amorphous InGaZnO4, O atom (bonded to 1 In, 1 Ga and 1 Zn; 3.48 Å from the defect) at interstitial H (charge -1; as H on metal; nearest metals In at 1.9 Å, Ga at 2.0 Å, Zn at 2.6 Å, Ga at 3.1 Å and Zn at 3.4 Å) / HSE06 on r2SCAN geometries (remark: such values missed their lab check; a learned potential made the glass; usually not the lowest form at this charge; the sign means little, as η is near 1) / C_Q (e²qQ/h) of ¹⁷O 3.40 MHz